Relaxed structures from a DFT study of an N vacancy near the interface of SiO2 on the polar faces of Al0.25Ga0.75N

They can include metastable forms and reference structures, such as a clean host or a free molecule. Learned potentials proposed many of the starting structures, and made any amorphous part.

A periodic cell (Al40Ga118H12N149O146Si66, charge -1), relaxed in HSE06:
531
Lattice="11.0371 11.4701 0 -11.9201 11.4701 0 0.8757 -0.6175 24.9292" pbc="T T T"
N -2.984 7.184 0.487
N -9.177 8.842 0.455
N -3.468 18.683 0.496
N 2.357 8.755 0.6
N -6.853 11.079 0.599
N -2.079 4.153 0.696
N 3.335 5.775 0.746
N 0.167 6.436 0.747
N -6.055 7.936 0.691
N -2.514 15.643 0.685
N 5.795 16.344 0.746
N 2.853 17.182 0.728
N -0.283 17.92 0.714
N -0.697 9.553 0.839
N 4.586 10.993 0.825
N 0.6 14.853 0.844
N -5.683 16.408 0.76
N -1.105 1.146 0.948
N 1.049 3.406 0.87
N -3.684 10.332 0.854
N 7.773 10.332 0.874
N -10.039 11.891 0.886
N 1.465 11.859 0.883
N -1.522 12.606 0.923
N 6.77 13.349 0.868
N -4.688 13.395 0.866
N -1.172 21.042 0.852
N 3.685 14.128 0.961
N -7.778 14.182 0.963
O 5.464 7.936 1.069
Ga -3.458 5.405 1.244
Ga -1.174 7.711 1.242
Ga -7.379 9.308 1.217
Ga -1.638 19.188 1.23
Ga -4.253 8.518 1.305
Ga 4.09 9.277 1.324
Al 1.104 10.025 1.258
Al -10.429 10.07 1.288
Ga -5.116 11.571 1.349
Ga -8.173 12.336 1.321
Ga -0.756 16.163 1.337
Ga -3.887 16.898 1.254
Ga 1.483 18.5 1.271
Ga 2.808 4.009 1.419
Ga -0.33 4.695 1.359
Al 5.044 6.223 1.418
Ga 1.921 7.026 1.356
Ga 7.245 8.538 1.377
Al -1.963 10.852 1.421
Al 9.477 10.867 1.444
Ga 6.292 11.531 1.353
Ga 3.318 12.269 1.381
Al 0.187 13.1 1.449
Ga -2.886 13.866 1.391
Ga 8.547 13.857 1.409
Ga 2.36 15.424 1.425
Al 4.583 17.634 1.37
Al 0.595 1.669 1.472
Ga 5.456 14.617 1.499
Ga -6 14.671 1.493
N -3.444 5.454 3.241
N -1.205 7.721 3.224
N -7.368 9.233 3.22
N 1.106 9.975 3.219
N -3.877 16.926 3.249
N -1.639 19.193 3.214
N 0.665 21.456 3.205
N 0.631 1.651 3.333
N -0.313 4.688 3.304
N 5.011 6.201 3.327
N 1.965 6.993 3.327
N -4.317 8.489 3.255
N 7.189 8.496 3.318
N 4.104 9.202 3.343
N -2.025 10.795 3.3
N 9.453 10.801 3.32
N -5.14 11.564 3.3
N 6.349 11.565 3.342
N -8.189 12.331 3.292
N 0.193 13.113 3.32
N -2.937 13.877 3.34
N -0.742 16.162 3.284
N 4.568 17.692 3.275
N 1.536 18.488 3.257
N 2.814 4.005 3.363
N 3.274 12.338 3.359
N 8.528 13.879 3.356
N -5.999 14.68 3.411
N 5.465 14.676 3.417
N 2.37 15.472 3.362
Ga 1.038 3.444 3.948
Ga -2.093 4.21 3.926
Al 3.271 5.745 3.943
Ga 0.157 6.477 3.897
Ga -2.965 7.224 3.891
Al -6.052 7.991 3.858
Al 5.435 7.982 3.891
Al 2.38 8.753 3.925
Ga -0.685 9.503 3.858
Ga -3.808 10.279 3.903
Ga 7.667 10.291 3.942
Ga -6.898 11.026 3.912
Ga 4.58 11.016 3.924
Ga -9.966 11.803 3.875
Ga 1.506 11.787 3.89
Ga -1.586 12.594 3.915
Ga 9.883 12.602 3.928
Ga -7.79 14.135 3.94
Ga 0.596 14.903 3.94
Ga -2.521 15.681 3.918
Al -5.592 16.446 3.934
Al 5.879 16.444 3.914
Al 2.825 17.221 3.903
Ga -0.271 17.953 3.869
Ga -3.393 18.694 3.914
Al 1.947 20.233 3.88
Ga -1.135 20.975 3.861
Ga -4.7 13.349 3.959
Ga 6.765 13.341 3.976
Ga 3.68 14.128 3.964
N 3.238 5.752 5.843
N -2.957 7.248 5.848
N -6.061 8.029 5.773
N 5.431 8.017 5.81
N -0.707 9.512 5.814
N -9.978 11.812 5.824
N 1.491 11.808 5.841
N -5.583 16.438 5.83
N 5.885 16.447 5.815
N 2.795 17.23 5.81
N -0.249 17.923 5.848
N 1.967 20.212 5.809
N -1.14 20.984 5.813
N 0.999 3.446 5.882
N -2.039 4.216 5.877
N 0.18 6.449 5.872
N 2.394 8.734 5.853
N -3.853 10.311 5.866
N 7.633 10.313 5.902
N -6.876 11.01 5.881
N 4.602 11.011 5.909
N -1.599 12.583 5.856
N 9.88 12.587 5.867
N -4.723 13.31 5.899
N 6.751 13.317 5.918
N -7.8 14.121 5.885
N 3.675 14.128 5.906
N 0.557 14.915 5.875
N -2.472 15.684 5.869
N -3.384 18.712 5.865
Al 1.925 6.977 6.436
Al -7.332 9.256 6.442
Al 4.148 9.253 6.447
Ga -2.045 10.782 6.439
Ga -2.933 13.867 6.447
Al -0.732 16.167 6.446
Al 1.491 18.454 6.416
Ga 0.619 21.504 6.448
Ga 0.619 1.625 6.466
Ga 2.784 3.955 6.46
Al -0.297 4.694 6.455
Ga -3.4 5.466 6.513
Ga 5.022 6.245 6.51
Ga -1.179 7.746 6.459
Ga -4.302 8.51 6.487
Ga 7.184 8.507 6.504
Ga 1.05 10.031 6.461
Ga 9.438 10.785 6.45
Al -5.15 11.558 6.473
Al 6.324 11.561 6.487
Ga -8.216 12.313 6.47
Ga 3.259 12.31 6.474
Ga 0.175 13.093 6.467
Ga 8.54 13.87 6.457
Ga -6.017 14.655 6.486
Ga 5.457 14.663 6.49
Ga 2.34 15.433 6.454
Ga -3.831 16.931 6.52
Ga 4.573 17.72 6.492
Ga -1.608 19.215 6.459
N -0.297 4.663 8.341
N 1.929 6.954 8.342
N -0.735 16.138 8.333
N 1.492 18.433 8.323
N 0.652 1.578 8.413
N 2.812 3.914 8.395
N -1.205 7.771 8.408
N -7.297 9.231 8.359
N 4.183 9.229 8.369
N -10.409 10.094 8.417
N 1.061 10.093 8.426
N -2.04 10.768 8.38
N 9.445 10.769 8.388
N -5.158 11.578 8.373
N 6.322 11.581 8.388
N -8.245 12.354 8.429
N 3.228 12.356 8.439
N 0.205 13.051 8.414
N -2.941 13.855 8.369
N 8.538 13.856 8.378
N -6.052 14.696 8.443
N 5.425 14.702 8.447
N 2.367 15.394 8.391
N -1.637 19.241 8.408
N -3.444 5.445 8.468
N 5.066 6.242 8.506
N -4.345 8.483 8.456
N 7.141 8.48 8.472
N -3.88 16.912 8.474
N 4.621 17.718 8.492
Ga 0.112 6.46 8.933
Ga 2.384 8.762 8.902
Al -7.8 14.145 8.935
Al 3.675 14.148 8.932
Ga -0.32 17.932 8.931
Ga 1.945 20.233 8.905
Ga 1.033 3.39 9.032
Ga -2.064 4.166 9.015
Ga 3.283 5.679 9.027
Ga -3.82 10.282 8.992
Ga 7.661 10.284 8.995
Ga -6.914 11.04 9.013
Ga 4.562 11.04 9.013
Al -9.963 11.84 9.034
Al 1.51 11.838 9.035
Ga -1.611 12.572 8.963
Ga 9.87 12.574 8.967
Ga -4.709 13.379 9.013
Ga 6.767 13.382 9.018
Ga 0.592 14.861 9.03
Ga -2.5 15.633 9.012
Ga 2.839 17.155 9.025
Ga -2.967 7.24 9.099
Al -6.054 8.007 9.144
Al 5.426 8.007 9.147
Ga -0.703 9.537 9.071
Al -5.596 16.42 9.136
Al 5.879 16.424 9.133
Ga -3.402 18.708 9.102
Ga -1.14 21.007 9.067
N 2.36 8.687 10.837
N -7.833 14.193 10.773
N 3.643 14.196 10.772
N 1.919 20.16 10.845
N -2.046 4.106 10.928
N 0.152 6.486 10.859
N -3.786 10.291 10.912
N 7.695 10.292 10.914
N -1.623 12.585 10.868
N 9.859 12.588 10.871
N -2.484 15.573 10.924
N -0.283 17.956 10.857
N 0.991 3.309 10.979
N 3.205 5.72 11.011
N -2.947 7.243 11.041
N -6.947 11.019 11.005
N 4.529 11.021 11.011
N -9.931 11.856 10.988
N 1.541 11.852 10.988
N -4.664 13.382 10.963
N 6.812 13.386 10.968
N 0.551 14.777 10.977
N 2.764 17.194 11.011
N -3.382 18.709 11.044
Al 1.876 6.952 11.142
N -6.136 8.077 11.141
N 5.344 8.078 11.141
N -0.654 9.577 11.072
N -5.605 16.4 11.1
N 5.872 16.403 11.097
N -1.094 21.048 11.068
Al 1.437 18.424 11.16
Al 0.547 1.54 11.547
Ga -0.282 4.673 11.518
Ga -10.307 10.048 11.542
Ga -2.046 10.83 11.527
Ga 9.433 10.832 11.525
Ga -5.127 11.582 11.509
Ga 6.351 11.584 11.507
Ga -8.121 12.464 11.473
Ga 3.346 12.462 11.456
Al 0.103 13.007 11.545
Al -2.897 13.837 11.542
Al 8.579 13.839 11.543
Ga -0.72 16.141 11.515
Ga 2.748 3.891 11.641
Al 3.939 9.33 11.641
Ga 1.175 10.042 11.559
Ga -6.098 14.549 11.569
Ga 5.378 14.553 11.573
Ga 2.306 15.361 11.645
Ga -3.319 5.407 11.659
Ga -1.148 7.736 11.731
Ga -4.261 8.542 11.678
Ga 7.221 8.542 11.673
Al -7.536 9.332 11.654
Ga -3.756 16.874 11.658
Ga -1.586 19.206 11.731
Ga 4.971 6.218 11.794
Ga 4.53 17.684 11.8
O -6.836 13.466 13.027
O 4.642 13.497 13.036
O -8.768 9.71 13.115
O 2.656 9.712 13.092
O 0.237 0.95 13.163
H 2.802 3.781 13.164
O -0.212 12.418 13.161
O -2.607 13.605 13.234
O 8.877 13.607 13.234
H 2.358 15.26 13.171
H -1.371 19.319 13.249
O -0.104 5.148 13.255
H -0.947 7.849 13.251
O -4.991 11.4 13.28
O 6.504 11.403 13.276
O -0.539 16.613 13.251
O -2.789 5.264 13.377
O -3.959 8.924 13.446
O 7.538 8.92 13.438
O -3.223 16.716 13.374
O 4.964 6.074 13.625
O 4.528 17.506 13.63
O -2.403 11.046 13.721
O 9.087 11.045 13.721
Si -1.625 12.553 13.942
Si 9.859 12.555 13.94
Si -3.986 10.416 14.029
Si 7.505 10.411 14.021
Si -1.402 5.244 14.187
Si -1.836 16.7 14.185
Si -6.717 13.745 14.636
Si 4.772 13.769 14.643
O 3.271 7.715 14.682
Si -8.463 9.257 14.694
Si 2.989 9.292 14.675
O 2.837 19.147 14.658
O -5.545 14.883 14.787
O 5.938 14.914 14.787
O 4.369 10.087 14.862
Si 4.134 6.367 14.972
O -7.087 10.031 14.954
Si 3.702 17.809 14.979
O -8.194 14.185 15.127
O -1.318 4.008 15.22
O 2.996 5.23 15.234
O -1.392 6.554 15.177
O 3.301 14.184 15.178
O -1.745 15.466 15.218
O -1.832 18.009 15.174
O 2.564 16.682 15.273
O -0.845 1.463 15.472
O 6.914 10.468 15.537
O 5.203 12.506 15.534
O -1.288 12.926 15.475
O -4.558 10.488 15.553
O -6.322 12.485 15.552
O 1.155 3.238 15.675
O 0.723 14.69 15.707
Si 2.688 3.748 15.806
O -9.59 9.514 15.827
O 1.861 9.58 15.799
Si 5.371 10.932 15.809
O -3.728 5.595 15.906
Si -6.101 10.923 15.867
Si 2.254 15.206 15.86
O -4.171 17.045 15.893
Si -0.409 2.954 15.999
Si -0.846 14.412 16.009
Si -4.802 15.536 16.079
Si 6.684 15.552 16.081
O -6.428 6.56 16.346
O 5.046 6.562 16.337
Si -2.533 6.67 16.296
Si -2.979 18.122 16.287
O 8.632 8.248 16.516
O -2.845 8.264 16.533
O -0.586 9.686 16.63
O -0.988 21.07 16.645
O -3.782 14.474 16.742
O 7.704 14.487 16.739
Si 0.941 9.416 17.142
O -5.99 15.73 17.164
O 5.495 15.731 17.171
Si 0.533 20.817 17.172
Si 9.478 9.368 17.342
O 4.863 10.581 17.287
O 2.984 3.773 17.372
Si -2.02 9.405 17.353
O -6.566 10.598 17.372
O 2.517 15.248 17.433
O -0.85 3.048 17.567
O -2.902 10.738 17.643
O 8.645 10.737 17.601
O -1.298 14.514 17.572
Si 5.581 5.755 17.674
O -2.015 6.177 17.749
Si 5.147 17.224 17.682
O -2.464 17.636 17.743
O 1.031 7.946 17.866
O 0.644 19.367 17.938
Si -2.403 2.962 18.073
Si -2.851 14.43 18.078
O -10.049 10.501 18.235
O 1.406 10.551 18.22
O -4.56 6.271 18.504
O 6.913 6.27 18.492
Si 3.103 4.61 18.725
O 4.368 5.624 18.721
O 3.947 17.094 18.744
O -1.591 8.934 18.845
Si 4.922 11.016 18.84
Si 2.703 16.052 18.801
O -2.057 20.362 18.843
O 1.791 5.54 18.901
Si -3.048 5.774 18.93
Si -6.552 11.04 18.926
Si 8.033 11.495 18.921
O 8.437 13.047 18.856
O -3.04 13.056 18.88
Si -3.498 17.242 18.928
Si -3.458 11.511 18.978
O -2.884 4.161 19.067
O 6.462 11.365 19.087
O -7.442 12.385 19.124
O 4.068 12.376 19.062
O -3.34 15.63 19.066
O 1.401 16.985 19.054
Si 1.348 7.063 19.219
O -5.029 11.423 19.211
Si 0.943 18.514 19.317
O 4.408 9.725 19.682
Si -10.256 11.082 19.747
O 3.332 3.437 19.799
O -7.044 9.761 19.814
Si 1.243 11.104 19.754
O 2.071 1.164 19.928
O 2.587 7.797 19.93
O 3.007 14.877 19.856
O 1.708 12.632 19.981
O 2.167 19.284 20.037
Si -8.38 13.332 20.068
Si 3.205 13.289 20.107
O 0.082 6.884 20.236
Si 9.936 9.829 20.171
Si -1.514 9.858 20.183
O 8.636 10.767 20.239
O -0.297 10.908 20.171
O 11.168 10.861 20.156
O -2.577 6.503 20.285
O -2.822 10.782 20.277
O -3.011 17.958 20.284
O -0.346 18.357 20.31
Si 3.254 9.089 20.632
Si -8.224 9.119 20.731
O 2.113 10.22 20.778
O -9.363 10.262 20.811
Si -1.291 7.133 21.047
Si -1.749 18.592 21.083
O -1.414 8.727 21.31
O -1.893 20.191 21.317
O 3.994 13.242 21.503
O -7.667 13.37 21.509
O 5.45 11.092 21.961
O 3.731 8.639 22.098
O -6.073 11.331 22.125
O -7.843 8.693 22.256
Si 6.032 7.158 22.45
O -1.381 6.483 22.557
Si 4.934 12.463 22.578
Si -6.72 12.705 22.613
O -1.884 17.968 22.596
Ga 6.118 9.721 22.989
O 5.414 4.601 23.149
O -5.357 8.663 23.189
O 0 4.314 23.31
O 1.713 7.258 23.26
O 6.076 13.355 23.315
O 4.922 15.638 23.258
O -0.455 15.797 23.276
O 1.129 18.789 23.253
O -1.26 1.942 23.377
O -2.698 4.113 23.401
O 2.79 4.65 23.446
O -4.074 6.285 23.39
O 7.318 6.335 23.394
O -1.608 13.401 23.389
O -5.643 13.63 23.385
O -3.145 15.551 23.389
O 2.326 16.18 23.353
O 1.539 0.873 23.521
Ga -5.459 10.406 23.538
O 1.212 12.144 23.466
O 4.252 18.073 23.542
O 4.409 6.889 23.569
Si 3.029 8.15 23.558
O -2.751 8.352 23.572
O 8.655 8.375 23.552
O -1.136 10.357 23.634
O 7.592 10.772 23.559
O -3.711 10.927 23.599
Si 2.261 19.86 23.57
Ga 1.234 5.567 23.718
Si -2.522 6.765 23.677
O -9.48 9.867 23.702
O 10.262 10.39 23.654
O 3.815 12.008 23.726
O -7.802 12.122 23.747
Ga 6.584 15.117 23.712
Ga -4.938 15.382 23.723
Ga 0.765 17.05 23.689
Si -3.066 18.267 23.686
Si -1.264 3.481 23.809
Si -5.324 7.249 23.844
O 2.328 9.688 23.778
Si -1.701 14.946 23.795
Ga -0.208 0.608 23.9
Si 4.184 5.26 23.886
Ga -0.545 12.048 23.871
Si 3.781 16.538 23.855
Si -2.605 9.874 24.016
Si 8.796 9.88 24.036
Si 2.42 11.273 24.042
Si -9.211 11.419 24.06
H 0.151 9.01 24.746
H 1.952 2.783 24.776
H 7.565 12.688 24.774
H -3.84 12.755 24.773
H 1.521 14.225 24.751
H -0.355 20.524 24.763
H 4.621 13.494 24.874
H -6.782 13.607 24.879
